First-principles data

MgCu2SiS4 (Pmn21)
functional: HSE06 hybrid DFT
calculated band gap Eg: 3.1 eV
measured: band gap 3.2 eV (orthorhombic)

alpha-Ta, +1% [001] uniaxial strain
functional: HISS+SOC
calculated band gap Eg: 0.0 eV
measured: unstrained Ta (Im-3m): band gap 0 eV (a metal, no gap)